DFT results

hydroxylated monoclinic HfO2(-111), with 2.3 terminal OH and 2.3 bridging OH per nm², band of the bend of CH bonded to two C and Hf (the 2nd highest in wavenumber of 6 such; 2 modes per cell) at the reacting site after the step O-H* + HfCp2Cl2 → O-Hf(C5H5)2Cl* + HCl, 1.3 nm² cell | GGA-PBEsol (remark: such values missed their lab check in r2SCAN+rVV10; the product may have lower forms) | harmonic vibrational frequency (intensity-weighted average) 1238 cm⁻¹
otherwise H-terminated Si(110), band of the Si-H stretch of SiH bonded to three Si (2 modes per cell) beside the reacting site before the step PH3(g) → PH2* + H* (at two bonded surface atoms (bare Si and bare Si)), cell area 1.3 nm² | r2SCAN+rVV10 | harmonic vibrational frequency (intensity-weighted average) 2141 cm⁻¹ | anharmonic wavenumber estimated from a Morse potential 2060 cm⁻¹ | harmonic frequency ω of the deuterated analog (D for H) 1539 cm⁻¹
hydroxylated α-Al2O3(0001) surface with 15.3 bridging OH groups per nm², band of the Al-O stretch of OH bonded to two Al and Hf (one mode per cell) at the reacting site after the step O-H* + HfI4 → O-HfI3* + HI, cell area 1.4 nm² | GGA-PBEsol (remark: such values missed their lab check in r2SCAN+rVV10; the product may have lower forms; less sure, as it couples to atoms that were held) | harmonic frequency 613 cm⁻¹
α-cristobalite SiO2(101) with 4.9 single silanols per nm², band of the bend of OH bonded to Si (mixed with the Si-O stretch of OH bonded to Si; one mode per cell) at the reacting site after the step O-HfBr3* + H2S → O-HfBr2(SH)* + HBr (earlier: HfBr4 binds at O-H and loses Br as HBr), 1.6 nm² cell | GGA-PBEsol (remark: such values missed their lab check in r2SCAN+rVV10; the product may have lower forms) | harmonic frequency 1013 cm⁻¹
4H-SiC, Mg–B complex (Mg_Si–B_Si), 4H polytype, charge -2, C1 symmetry, local vibrational mode: the 2nd highest of 3, in a phonon gap | r²SCAN (remark: its lab check passed, but had no case like this) | harmonic vibrational frequency 667 cm⁻¹ | harmonic LVM frequency for ¹⁰B instead of ¹¹B at the defect B site 672 cm⁻¹
pristine Mo(110) slab, band of the symmetric C-H stretch of CH3 bonded to three Mo (one mode per cell) at the reacting site after the step OMe* → O* + CH3* (earlier: OMe is adsorbed alone), cell area 1.1 nm² | GGA-PBEsol (remark: such values missed their lab check in r2SCAN+rVV10; the product may have lower forms) | harmonic frequency 2556 cm⁻¹
pristine Rh(111) slab, band of the antisymmetric deformation of CH3 bonded to two Rh (the lower in wavenumber of 2 such; one mode per cell) at the reacting site before the step Me* + H* → CH4 (earlier: CH4 dissociates at a bond to H), cell area 1.0 nm² | rev-vdW-DF2 (remark: such values missed their lab check in r2SCAN+rVV10) | harmonic frequency 1218 cm⁻¹
pristine Ru(0001) slab, band of the in-plane vibration of H bonded to three Ru (the higher in wavenumber of 2 such; one mode per cell) at the reacting site after the step NMe2* → MeN=CH2* + H* (earlier: NMe2 is adsorbed alone), cell area 1.0 nm² | rev-vdW-DF2 (remark: such values missed their lab check in r2SCAN+rVV10; the product may have lower forms) | harmonic frequency 829 cm⁻¹
hexagonal La2O3, O–Ge complex (O_i–Ge_La), charge -1, C1 but nearly Cs symmetry, local vibrational mode: the highest of 5, mainly a stretch of Ge-O | HSE06 at r2SCAN's lattice (remark: its lab check passed, but had no case like this; the structure may be metastable in r2SCAN; the structure changed as it relaxed) | harmonic vibrational frequency 786 cm⁻¹
β-Si3N4(10-10) with 4.5 NH2/nm² and 4.5 NH/nm², band of the wag of NH2 bonded to Si (mixed with the motion of the slab's own bonds; 6 modes per cell) at the reacting site before the step N-H* + HfCl4 → N-HfCl3* + HCl, cell area 1.3 nm² | rev-vdW-DF2 (remark: such values missed their lab check in r2SCAN+rVV10; less sure, as it couples to atoms that were held) | harmonic vibrational frequency (intensity-weighted average) 695 cm⁻¹
zinc-blende InP (F-43m), P on In's site next to a vacancy of In, charge -1, Cs symmetry, local vibrational mode: the 2nd highest of 10 found about its light atoms | PBEsol at r2SCAN's lattice (remark: further local modes may be missing) | harmonic wavenumber for a supercell of 64 lattice sites with single-k-point sampling 361 cm⁻¹
wurtzite ZnO (P63mc), Li on Zn's site next to interstitial Li, charge 0, Cs symmetry, local vibrational mode: the 2nd highest of 8, shared by the defect's Li and Li | PBEsol at r2SCAN's lattice (remark: its lab check passed, but had no case like this; the structure may be metastable in r2SCAN) | harmonic vibrational frequency 633 cm⁻¹
amorphous InGaZnO4 with 6.9 OH/nm², band of the torsion of CH3 bonded to C (mixed with the skeletal bend at N bonded to two C and Si; one mode per cell) at the reacting site before the step O-H* + O-SiH2(NEt2)* → (O)2SiH2* + HNEt2 (earlier: SiH2(NEt2)2 binds at O-H and loses NEt2 as HNEt2), cell area 1.2 nm² | GGA-PBEsol (remark: such values missed their lab check in r2SCAN+rVV10; one small patch, and a learned potential made the glass) | harmonic frequency 312 cm⁻¹
AlN(10-10) with 1 ML OH atop surface Al and 1 ML H atop surface N (one per site), band of the O-H stretch of OH bonded to Al (one mode per cell) at the reacting site after the step O-H* + HfCl4 → O-HfCl3* + HCl, cell area 0.9 nm² | r2SCAN+rVV10 (remark: the product may have lower forms) | harmonic frequency 3820 cm⁻¹ | anharmonic wavenumber estimated from a Morse potential 3630 cm⁻¹ | harmonic frequency ω of the deuterated analog (D for H) 2783 cm⁻¹
zinc-blende AlAs (F-43m), vacancy–Be complex (Vac_As–Be_Al), charge -1, Cs symmetry, local vibrational mode: the highest of 3 | HSE06 at r2SCAN's lattice | harmonic wavenumber for a supercell of 64 lattice sites with single-k-point sampling 565 cm⁻¹
α-SnO (P4/nmm), H–vacancy complex (H_i–Vac_O), charge +1, Cs but nearly D2d symmetry, local vibrational mode: the highest of 3 | r²SCAN (remark: the H fills the vacancy) | harmonic vibrational frequency 874 cm⁻¹ | harmonic wavenumber for a supercell of 72 lattice sites with single-k-point sampling 857 cm⁻¹ | harmonic frequency with the defect's H replaced by D 640 cm⁻¹
α-GaN, Be–Mg complex (Be_i–Mg_Ga), charge +1, Cs symmetry, local vibrational mode: the 3rd highest of 8, mostly of atoms other than the defect's Be, in a phonon gap | PBEsol at r2SCAN's lattice (remark: its lab check passed, but had no case like this) | harmonic vibrational frequency 490 cm⁻¹
zinc-blende GaSb, H–Ga complex (H_i–Ga_Sb), charge -1, Cs but nearly C3v symmetry, local vibrational mode: the 4th highest of 5, mostly of atoms other than the defect's H | r²SCAN | harmonic vibrational frequency 271 cm⁻¹
zinc-blende ZnS(110) with 1 ML of H2S (one per surface Zn), one-third dissociated into SH and H, band of the scissor of SH2 bonded to Zn (3 modes per cell) at the reacting site before the step S-H* + MoO2Cl2 → S-MoO2Cl* + HCl, cell area 1.2 nm² | rev-vdW-DF2 | harmonic vibrational frequency (intensity-weighted average) 1117 cm⁻¹
pristine Al(111) slab, band of the antisymmetric C-H stretch of CH2 bonded to C and Ru (2 modes per cell) at the reacting site after the step Ru(dmbd)(CO)3 → Ru(dmbd)(CO)2* + CO* (dmbd = 2,3-dimethylbutadiene), cell area 1.1 nm² | rev-vdW-DF2 (remark: such values missed their lab check in r2SCAN+rVV10; the product may have lower forms) | harmonic vibrational frequency (intensity-weighted average) 3077 cm⁻¹
bare p(2x2) Ge(100) slab with buckled Ge–Ge dimers, gain peak (mostly the antisymmetric N-C stretch of CH3 bonded to N; the higher in wavenumber of 2 such) in the infrared difference spectrum (after less before, reacting groups only, field normal to the surface, 20 cm-1 line width) of the step Hf(NMe2)4 → Hf(NMe2)3* + NMe2*, cell area 1.3 nm² | r2SCAN+rVV10 (remark: the product may have lower forms) | harmonic frequency 1163 cm⁻¹
zinc-blende BN, H–H complex (H_i–H_i), charge 0, C3v symmetry, local vibrational mode: the 2nd highest of 3, mainly a stretch of B-H | HSE06 at r2SCAN's lattice | harmonic vibrational frequency 3303 cm⁻¹
Ir(111), with a quarter layer of O in fcc hollows (2×2), band of the bend of CH bonded to two C and Ru (mixed with the skeletal bend at CH bonded to two C and Ru; the 6th highest in wavenumber of 7 such; 11 modes per cell) at the reacting site after the step RuCp2 → C10H9Ru* + H* (RuCp2 dissociates at a C-H bond of a ring), 1.0 nm² cell | rev-vdW-DF2 (remark: such values missed their lab check in r2SCAN+rVV10; the product may have lower forms) | harmonic vibrational frequency (intensity-weighted average) 831 cm⁻¹